crystal, functional, remark, binding energy of the free neutral atom to the sheet (positive if bound) [eV]
isolated nickel adatom on an unsupported 2H-MoSe2 monolayer, r²SCAN+rVV10, not checked against measurements, 2.85
an adatom of Al on free-standing monolayer 1T-PtSe2, r²SCAN+rVV10, depends on the cell's size; the same atoms are lower as another defect; not checked against measurements, 2.57